Crystal	Space group	Case	Theory	net magnetization [μB/atom]
RuCo2	C2/m	-	DFT-PBE	0.93
Fe3CoPtNi	P4mm	-	DFT-PBEsol	1.84
calcite-type CoCO3	-	alternating spin-up and spin-down (0001) planes	WC	0.00
Ru2Co4NiPt	P2/m	-	DFT-PBE	0.97